Q: What does r2SCAN give for BiSc(BO3)2 in R-3?
A: The bulk modulus K is 151 GPa.